NaAsNBr in R3m, No. 160
functional: DFT-PBEsol
mean electron effective mass: 0.52 electron masses